* Cs2Al2P2S (C2/m), (010) slab, film thickness 9.9 Å: HSE06 valence band maximum below the vacuum level 4.05 eV
* La2AuP2O (C2/m), (110) slab, film thickness 11.9 Å: r2SCAN+D3(BJ) valence band maximum below the vacuum level 2.91 eV
* boron monoselenide, Ga at the B position (Ga_B) in a sheet, substitution level 1/32: r2SCAN valence band maximum below the vacuum level 5.83 eV
* cadmium zinc sulfide (Cd4ZnS5) (R3m), (11-20) slab, film thickness 6.1 Å: HISS valence band maximum below the vacuum level 6.84 eV
* cesium diiodobromide (Pnma), (001) slab, film thickness 9.7 Å: PBEsol valence band maximum below the vacuum level 6.00 eV
* CsGaCl3 (P-1), (010) surface, 19.9 Å film: r2SCAN-L valence band maximum below the vacuum level 5.94 eV
* Y2GeCl2 (R-3m), sheet, 1 layer: r2SCAN+D3(BJ) valence band maximum below the vacuum level 4.41 eV
* Sr4O3F2 (C2/m), (001) slab, film thickness 15.3 Å: r2SCAN valence band maximum below the vacuum level 4.79 eV
* TiSiC2 (Pmc21), (010) surface, 11.9 Å film: r2SCAN valence band maximum below the vacuum level 3.64 eV
* cesium antimonide (Cs2Sb) (Pnma), (110) slab, film thickness 8.8 Å: N12 valence band maximum below the vacuum level 1.14 eV
* Hg2SSe (I-42d), (110) slab, film thickness 6.4 Å: HSE06 valence band maximum below the vacuum level 5.91 eV
* bismuth gallium oxide (BiGaO3) (P21/c), (001) slab, film thickness 3.8 Å: HSE06 valence band maximum below the vacuum level 6.71 eV
* VTe2H (R3m), nanosheet, 1 ML: r2SCAN valence band maximum below the vacuum level 5.08 eV
* magnesium cadmium tin selenide (MgCd2Sn2Se5) (R3m), (11-20) slab, film thickness 4.1 Å: HSE06 valence band maximum below the vacuum level 5.98 eV
* ruthenium diselenide (C2/m), nanosheet, 1 ML: HSE06+D3 valence band maximum below the vacuum level 5.87 eV
* plumboselite (Pb3SeO5) (Cmc21), nanosheet, 1 ML: rVV10 valence band maximum below the vacuum level 5.55 eV